Calculated properties

r²SCAN gives Al2TeO6 (No. 162) a static permittivity behind the polarons of 10.9 and a mean energy of the longitudinal polar phonons of 94 meV.